Computed values

β-trisilicon tetranitride [#176], antisite silicon on the nitrogen sublattice neighboring magnesium at the silicon position, charge 0, spin 1/2, on the N site with 3 Si at a mean 1.73 Å, about Cs symmetry, nucleus: Si with 3 N at 1.75 to 1.76 Å, with the most spin
functional: HSE06
remark: the isotropic part lacks core polarization
principal ²⁹Si hyperfine value (smallest in size): -601 MHz
principal ²⁹Si hyperfine value (middle in size): -601 MHz
principal ²⁹Si hyperfine value (largest in size): -702 MHz

α-quartz silicon dioxide, hafnium at the silicon position neighboring hafnium at the silicon position, charge +1, spin 1/2, about C1 symmetry, nucleus: Si with 4 O at 1.61 Å, 4.22 Å from the atom with the most spin
functional: HSE06
remark: the isotropic part lacks core polarization
principal ²⁹Si hyperfine value (smallest in size): -0.32 MHz
principal ²⁹Si hyperfine value (middle in size): -0.52 MHz
principal ²⁹Si hyperfine value (largest in size): -1.17 MHz

4H-carborundum [#186], vanadium at the silicon position neighboring magnesium at the silicon position, 4H polytype, charge +1, spin 1, on the hexagonal site of Si and the quasi-cubic site of Si, about Cs symmetry, nucleus: Si with 4 C at 1.86 to 1.89 Å, 1.86 Å from the atom with the most spin, mean of 2 alike
functional: HSE06
remark: the isotropic part lacks core polarization
principal ²⁹Si hyperfine value (smallest in size): 10.3 MHz
principal ²⁹Si hyperfine value (middle in size): 12.2 MHz
principal ²⁹Si hyperfine value (largest in size): 12.4 MHz

diamond cubic Si [Fd-3m], Bi on Si's site next to a vacancy of Si, charge 0, spin 1/2, about Cs symmetry, nucleus: Si with 4 Si at 2.36 Å, 3.84 Å from the atom with the most spin, mean of 2 alike
functional: HSE06
remark: the ground state is unsure; may be spin-contaminated; the isotropic part lacks core polarization
principal ²⁹Si hyperfine value (smallest in size): -19.9 MHz
principal ²⁹Si hyperfine value (middle in size): -20.7 MHz
principal ²⁹Si hyperfine value (largest in size): -33.4 MHz

zincblende Si0.5Ge0.5 [#216], chromium at the silicon position, an ordered alloy, charge -1, spin 3/2, about C3v symmetry, nucleus: Si with 4 Ge at 2.40 Å, 7.85 Å from the atom with the most spin, mean of 6 alike
functional: HSE06
remark: may be spin-contaminated; the isotropic part lacks core polarization
principal ²⁹Si hyperfine value (smallest in size): 1.42 MHz
principal ²⁹Si hyperfine value (middle in size): 1.43 MHz
principal ²⁹Si hyperfine value (largest in size): 2.53 MHz

hafnium orthosilicate (HfSiO4) [#141], antisite silicon on the hafnium sublattice neighboring aluminum at the silicon position, charge 0, spin 1/2, about C1 symmetry, nucleus: Si with 6 O at 1.78 to 1.93 Å and 1 Si at 2.62 Å, part of the defect, 1.78 Å from the atom with the most spin
functional: HSE06
remark: a lower, rearranged state exists; the isotropic part lacks core polarization
principal ²⁹Si hyperfine value (smallest in size): 19.7 MHz
principal ²⁹Si hyperfine value (middle in size): 20.7 MHz
principal ²⁹Si hyperfine value (largest in size): 21.0 MHz